DFT results

| formula | symmetry | functional | ΔHf [eV atom⁻¹] |
|---|---|---|---|
| In5Te2SeS2 | R-3m | PBEsol | -0.37 |